First-principles data

According to MACE-MPA-0 (machine-learned potential), Cr$_{4}$ZnC$_{2}$P [P$\bar{6}$m2] has a lowest ω$_{opt}$(Γ) (< 0 if imaginary) of 86.82 cm^-1.
At the PBEsol level, the (100) Cs$_{2}$SnCl$_{4}$Br$_{2}$ surface [I4/mmm] (15.0-Å-thick slab) shows a specific surface energy of 0.09 J m-2.
At the DD-RSH-CAM level, S on the Cl site in YOCl [R$\bar{3}$m] (on 1 of 8 sublattice sites) (remark: doubtful) shows a theoretical largest spacing between adjacent energy levels near the Fermi level of 3.252 eV.
At the r2SCAN level, ScTiNi4Ga2 [P-6m2] shows a near-Fermi-level density of states (DOS, window half-width ≈ 0.4 eV) of 0.650 states/eV per atom.
According to PBEsol, Al substituting for Zn (next to 4 Te) in Zn3STe2 [C222] (1 in 12) (remark: doubtful) has a net spin magnetization integrated over the cell of 0.098 μB and a largest local magnetic moment (spin contribution) of 0.016 μB.
At the r2SCAN level, Co on the Pt site in Nb$_{2}$PtSi$_{2}$ [C2/m] (on 1 of 6 sublattice sites) shows a near-Fermi-level density of states (DOS, window half-width ≈ 0.4 eV) of 0.399 states/eV per atom.
According to PET-OMat-S (machine-learned potential), Te on the S site in In$_{2}$S$_{3}$ [R$\bar{3}$c] (on 1 of 24 sublattice sites) has a ΔE$_{sub}$ of 0.96 eV.
At the LDA level, As on the Ge site (site 2 of 4) in Sn$_{3}$Ge$_{4}$ [R$\bar{3}$m] (on 1 of 24 sublattice sites) shows a near-Fermi-level density of states (DOS, window half-width ≈ 0.4 eV) of 0.142 states/eV per atom.
At the r2SCAN level, the (010) Sr$_{4}$Cu$_{2}$Al$_{3}$ surface [C2/m] (8.0-Å-thick slab) shows a WF of 2.46 eV.
At the r2SCAN level, the (110) LaYInGa surface [F$\bar{4}$3m] (5.3-Å-thick slab) shows a nearest-neighbor distance averaged over all atoms of 3.184 Å, a separation of the film's two opposite outermost atomic planes of 3.479 Å and a separation of the closest pair of atoms of 3.122 Å.
At the vdW-DF-C09 level, Mg on the Ca site in CaGe$_{2}$O$_{5}$ [P$\bar{1}$] (on 1 of 4 sublattice sites) shows a theoretical largest spacing between adjacent energy levels near the Fermi level of 2.599 eV and a theoretical energy of the lowest unoccupied state relative to the highest occupied state of 2.599 eV.
At the PBEsol level, the (11-20) surface of ZrNiCuAl [P-6m2] (4.1 Å film) shows a WF of 4.38 eV.